DFT results

| crystal | space group | case | method | remark | result |
|---|---|---|---|---|---|
| CoMoNb | #8 | at 5 GPa | PBEsol | - | calculated band gap 0.0 eV |
| orthorhombic LuLaO3 | - | -3.6% biaxial strain in the (100) plane | PBEsol | - | volume 14 Å³ per atom |
| Co7Mo | #187 | - | LDA | - | bulk modulus 284 GPa |
| IrMnCaGe2 | #119 | - | SevenNet-l3i5 (machine-learned potential) | - | elastic constant C44 34.04 GPa; Poisson's ratio (Hill average) 0.328; longitudinal speed of sound in a polycrystal 3.943 km/s; transverse speed of sound in a polycrystal 1.996 km/s; elastic Debye temperature 253.5 K |
| Au2Mg2Ba | #139 | +1.5% uniaxial strain along [001] | v2-sregTM | - | density of states within about 0.2 eV of the Fermi level 0.458 states/eV per atom |
| SnS | #11 | -1.5% biaxial strain in the (010) plane | PBEsol | - | energy relative to the unstrained cell 2.835 meV/atom; mean in-plane stress, positive in tension -1.183 GPa |
| CuCo4Zr | #216 | spins parallel | BLYP | - | density of states within about 0.2 eV of the Fermi level 1.379 states/eV per atom; spin polarisation near the Fermi level -72.28 %; largest spin moment on one atom 1.254 μB |
| Sn5GeSe6 | C2/m | - | MACE-MPA-0 (machine-learned potential) | without LO-TO splitting | top optical phonon 142 cm⁻¹ |